HfZrTaN3 (space group P-3m1)
functional: MACE-MPA-0 (machine-learned potential)
remark: without LO-TO splitting
highest phonon wavenumber at q = 0 (without LO–TO splitting): 502 cm^-1

pyrite-type RuS2
functional: DFT-PBEsol
remark: without LO-TO splitting
highest phonon wavenumber at q = 0 (without LO–TO splitting): 439 cm^-1

InGaSb2 (space group P3m1), +2% biaxial strain in the (0001) plane
functional: SevenNet-0 (machine-learned potential)
remark: without LO-TO splitting
highest phonon wavenumber at q = 0 (without LO–TO splitting): 164 cm^-1

ordered Ga0.5Al0.5Bi (space group P-4m2)
functional: PBE+D3
remark: without LO-TO splitting
highest phonon wavenumber at q = 0 (without LO–TO splitting): 279 cm^-1